## the reaction MoOCl4* → MoCl4* + O* on Mo(110) precovered with 10.7 Si per nm², 1.12 nm² cell
rev-vdW-DF2 results
remark: this method missed its lab check on clean surfaces' barriers
Ea,app (from the gas-phase reactant): -2.03 eV
ETS(covered) − ETS(clean), both relative to the gas phase: 3.88 eV

## dissociation of adsorbed N₂H₄ into 2 adsorbed NH₂ on Ru(0001) at an O precoverage of 11.8 nm⁻², periodic surface cell of 1.02 square nanometres
RPBE//rev-vdW-DF2 results
remark: the layer rearranges into a higher form than its reference, and a lower one may exist; any barrier to entering the layer is left out
Ea,app (from the gas-phase reactant): 0.63 eV